DFT results

Co3Pd in Pm-3m, (111) surface, 6.2 Å film
functional: DFT-PBEsol
vacuum work function: 5.16 eV

orthorhombic Bi₃InSe₆ in Cmc2₁
functional: SCAN+rVV10
remark: doubtful
conduction-band effective mass: 0.17 mₑ

cubic WS₃ in Pm3̄m
functional: vdW-DF-C09
G_VRH: 43.83 GPa
Young's modulus (Voigt–Reuss–Hill average): 115.5 GPa
single-crystal elastic constant C11: 243.0 GPa
single-crystal elastic constant C12: 36.34 GPa
single-crystal elastic constant C44: 22.55 GPa
isotropic Poisson ratio (VRH): 0.317

tetragonal La₆SnBi in P4/mmm, neutral vacant La site (Va(La)) (next to 4 Bi and 8 La), 32-atom supercell
functional: r²SCAN+SOC
electronic density of states near the Fermi level (within about 0.4 eV): 1.213 states/eV per atom

triclinic Au₇Ag₃ in P1̄, neutral Ag-on-Au antisite (Ag(Au)) (site 1 of 4), 30-atom simulation cell, Ag-rich chemical potentials
functional: PET-OMat-S (machine-learned potential)
formation energy E_f: -0.16 eV

tetragonal AuCu₂Zn(1 0 0) in I4̄m2, 9.4-Å-thick slab
functional: DFT-HSE06
calculated VBM–CBM gap: 0.00 eV

RhPd5 in P4/mmm
functional: vdW-DF-cx
electronic density of states near the Fermi level (within about 0.2 eV): 2.033 states/eV per atom

ScCr2Te4 in C2/m, (001) surface, 18.4 Å film
functional: TASK
vacuum work function: 5.09 eV

tetragonal MgSc₂Pd₃ in P4/mmm
functional: r²SCAN+D3(BJ)
electronic density of states near the Fermi level (within about 0.4 eV): 0.491 states/eV per atom

monoclinic Mg₄Cd₆Se₃STe₆ in C2
functional: DFT-HSE06
calculated VBM–CBM gap: 2.00 eV

orthorhombic Ta₃MoAsP₃ in Amm2
functional: DFT-PBEsol
bulk elastic modulus: 211 GPa

α-Sn in Fd3̄m, Nb at a substitutional site (Nb(Sn)), 1 out of 32
functional: DFT-r2SCAN
length of lattice vector a: 6.559 Å
⟨d⟩ from the doped site to its 4 NNs: 2.760 Å
ΔV/V (per-atom volumes): -0.370 %

tetragonal Hf₂Ta₂NbC₅(1 1 0) in I4/mmm, 9.0-Å-thick slab
functional: optB88-vdW
remark: doubtful: it includes the strain energy of another functional's geometry
surface energy: 1.80 J/m^2

tetragonal AuCu₃Al₂(0 0 1) in I4₁/amd, 5.7-Å-thick slab
functional: DFT-HSE06
remark: doubtful: it includes the strain energy of another functional's geometry
surface energy: 1.58 J/m^2

cubic TlTaF₆ in Fm3̄m, Hf at the Ta position (Hf(Ta)), 1 out of 4
functional: DSH
remark: doubtful: the result may owe much to the strain of another method's geometry
calculated widest gap in the density of states around E_F: 5.181 eV
calculated ε(lowest unoccupied) − ε(highest occupied): 0.892 eV

1T-TiSe₂, Hf at the Ti position (Hf(Ti)), x_Hf = 11.1%
functional: r²SCAN+D3(BJ)
length of lattice vector a: 3.561 Å
cell parameter along the c axis: 6.067 Å
⟨d⟩ from the doped site to its 6 NNs: 2.632 Å
ΔV/V (per-atom volumes): 1.928 %